{"formula": "Ti5Si3", "sg": "P63/mcm, hexagonal", "case": "B hopping between interstitial positions, at the highest-energy transition state for diffusion along [001], B coordinated by 3 Ti and 1 Si", "xc": "r2SCAN", "minimum B-Ti distance [Å]": 2.05, "minimum B-Si distance [Å]": 2.21, "B offset from the nearest ideal Ti position [Å]": 1.67, "B jump distance [Å]": 2.56}